compound, space group, case, method, remark, net magnetization [μ_B/atom], lab value
MnZn6CoN2, I4/mmm, -, PBEsol+SOC, doubtful, 0.12, -
FeIr3, P4/mmm, biaxially strained by +2.25% in the (001) plane, DFT (PBEsol), -, 0.00, -
CoV2S6, C2/m, on the lattice of MnV2S6, HSE06+D3(BJ), -, 0.17, -
Na2NiO2, R-3m, -, PBEsol+SOC, -, 0.28, -
NiPt5Fe2, I4/mmm, biaxially strained by -2.4% in the (001) plane, DFT (LDA), -, 1.06, -
Mn3PtC, P-4m2, -, PBEsol+SOC, -, 0.00, -
Co4CuAgAl2, Cmmm, +4.5% biaxial strain in the (001) plane, DFT (LDA), -, 0.56, -
tetragonal molybdenum dioxide, -, -, DFT (PBEsol), -, 0.62, -
Fe2Ni3Au, P4/mmm, at the lattice parameters of Fe2Ni3Cu, HSEsol, -, 1.43, -
Fe3PbSb2, P-6m2, -, BEEF-vdW, -, 1.25, -
L12 PtNi3, Pm-3m, -, r2SCAN+SOC, -, 0.69, "saturation moment per atom = 0.415 μB (Cu3Au type, 0 K, ordered state)"
MnIn, P6/mmm, -, DFT (r2SCAN), -, 1.83, -
MoAu6Al, P4/mmm, -, DFT (PBEsol), not the ground state, 0.27, -
InNiF6, R-3, -, N12, -, 0.12, -
Mn3Si, P63/mmc, -, vdW-DF2, not the ground state, 1.11, -
LaNi2, Fd-3m, at the lattice parameters of LaRh2, rVV10, -, 0.00, -